DFT results

1. Heusler Co<sub>2</sub>MnGa [Fm-3m], +3% uniaxial strain along [111]: LDA density of states within about 0.2 eV of the Fermi energy 0.539 states/eV per atom, average Fermi velocity 1.816 10⁵ m/s, spin polarization near the Fermi level 83.67 %, highest spin moment of any atom 2.530 μB, E<sub>strain</sub> 10.93 meV atom⁻¹, applied uniaxial stress (σ > 0 for tension) 10.55 GPa [experiment: unstrained Co2MnGa (L21, Fm-3m): ordered moment 3 μB (for Mn)]